According to DD-PBE0 on HSE06 geometries, W on the Ga site in zinc-blende gallium(III) phosphide (charge +1, spin 1, about Td symmetry, nucleus: P with 4 Ga at 2.35 to 2.37 Å, 5.94 Å from the atom with the most spin, mean of 12 alike) (remark: the isotropic part lacks core polarization) has an isotropic ³¹P hyperfine coupling a of 4.16 MHz and an axial ³¹P hyperfine coupling b (A∥ = a + 2b) of 0.86 MHz.